r2SCAN run on CoTiSe (F-43m, no. 216), treated as non-magnetic finished: volume per atom = 15 Å^3/atom
r2SCANh run on ZnTiMoO6 (R3) finished: calculated smallest direct band-gap energy E_g,dir = 4.22 eV, crystal density = 4.84 g cm⁻³
r2SCAN+rVV10 run on Tl2TiOS2 (P21/c, no. 14) finished: volume per atom = 25 Å^3/atom
r2SCAN+rVV10 run on NiAs-type ScTe finished: volume per atom = 25 Å^3/atom